Computed values

formula	symmetry	case	theory	remark	result
initially clean monoclinic WO$_{3}$(001) with 2.8 O atoms per nm² replaced by S	-	1.08 nm^2 surface supercell	r²SCAN+rVV10	-	vacuum level offset between the modified and unmodified surfaces (modified minus unmodified), referenced to the bulk-like region of the slab -0.62 eV
zinc-blende GaSb	F-43m	Cl migration by the interstitial mechanism, path: the lowest for long-range travel, charge -1	r2SCAN meta-GGA	a rival form or path lies close; not checked against measurements	volume of migration, defined as +∂E$_{m}$/∂p -0.1 Å³; dE_m/dε for in-plane biaxial strain, (001) plane (ε > 0 in tension) 0 meV/%; minimum strain derivative of the migration barrier over orientations, uniaxial stress along [110] (tensile strain positive) -51 meV/%; max. dE_m/dε over orientations (uniaxial stress ∥ [110], tensile ε > 0) 51 meV/%
polar orthorhombic (Pca21) Hf0.75Zr0.25O2 with Mg on 6.25% of the cation sites and compensating vacancies on 3.12% of the O sites	-	stress-free, one quasi-random Hf23Zr7Mg2O62 cell, lowest unconstrained path found for polarization reversal in 32 formula units	DFT-LDA	not checked against measurements	barrier height for polarization switching 27.7 meV per formula unit
initially clean Ru(10$\bar{1}$0) after adsorption of 13.1 N atoms per nm²	-	reaction 1/2 N2(g) → N(surface), 0.92 nm^2 surface supercell	RPBE//r²SCAN+rVV10	r2SCAN+rVV10 missed its lab check; a rebuilt layer, which a real surface needn't reach; r2SCAN+rVV10's magnetism here may be an artefact	integral reaction energy at this coverage, averaged from zero coverage 0.14 eV; average ΔE of reaction over the coverage range from 8.7 per nm² to the present coverage 0.73 eV
bond scission in Mo(NH$_{2}$)(PF$_{3}$)* to give Mo(NH$_{2}$)* and PF$_{3}$* on a β-Mo$_{2}$N(001) slab terminated by Mo and N atoms	-	-	harmonic transition-state theory on rev-vdW-DF2	this method missed its lab check on barriers; further bonds break past the saddle	log10(k$_{f}$/s⁻¹) at 200 °C 8.5; log10(k$_{f}$/s⁻¹) at 300 °C 9.3; log10(k$_{f}$/s⁻¹) at 400 °C 9.9; 300 °C reverse rate constant per site at unit coverages, log10(k/s⁻¹) 13.1
HZO (HfZrO$_{4}$)	Pc, #7	W atom occupying a Hf lattice site adjacent to a La atom occupying a Zr lattice site, polar orthorhombic phase, Hf and Zr in alternate (001) planes, charge -1, spin 1, about C1 symmetry, nucleus: O with 1 W at 2.06 Å, 1 Hf at 2.15 Å and 1 Zr at 2.17 Å, 2.06 Å from the atom with the most spin	r²SCAN on HSE06 geometries	-	¹⁷O nuclear quadrupole coupling e²Qq/h 2.70 MHz; Voronoi spin population of the atom 0.071 electrons
the reaction Cu(P(CH3)3)(Cp)* + O* → Cu(cyclo[CCHCHCHCH])(P(CH3)3)* + OH* on Cu(111)	-	-	harmonic transition-state theory on rev-vdW-DF2	this method missed its lab check on barriers	log10 of the forward rate coefficient in s⁻¹ per surface site at 200 °C, for unit coverages of the reactants 5.7; log10 of the forward rate coefficient in s⁻¹ per surface site at 300 °C, for unit coverages of the reactants 6.9; log10 of the forward rate coefficient in s⁻¹ per surface site at 400 °C, for unit coverages of the reactants 7.8
polar orthorhombic HfO$_{2}$ (space group Pca2_1) with 3.12% of the cations replaced by Y and 3.12% by V	-	unstressed, one Hf$_{30}$YVO$_{64}$ special quasi-random structure, single-domain, long axis labelled 1, positive 3 along the polarization relative to the fluorite parent phase	DFT-LDA	not checked against measurements	stiffness coefficient C44 87 GPa; stiffness coefficient C55 79 GPa; stiffness coefficient C66 130 GPa